Calculated properties

single Sc_Rh defect on a site 2.2 Å under the stepped (211) surface of Rh by rev-vdW-DF2 => Sc height above the topmost atoms of the clean surface -2.17 Å, shift of Sc from its lattice site 0.07 Å, distance between Sc and the closest Rh atom 2.60 Å, net charge on scandium (Bader partitioning) 1.44 e, Δr$_{max}$ (host atoms) 0.06 Å